DFT results

formula, space group, theory, remark, structural energy difference relative to the P63/m form [meV per atom]
willemite-II Si3N4, I-43d, LAK, -, 115.7
Ge3N4, I-43d, PBEsol, doubtful: it includes the strain energy of another functional's geometry, 48.42
Sn3N4, I-43d, WC, doubtful: it includes the strain energy of another functional's geometry, 7.14
Si3Sb4, Fd-3m, SevenNet-0 (machine-learned potential), -, -14.74